DFT results

(0 1 0) Ni$_3$Ge$_4$ surface (C2/m), Ni$_3$Ge$_4$ termination above Ni$_3$Ge$_4$
functional: r²SCAN
azimuthally averaged tensile surface stress: 1.6 N/m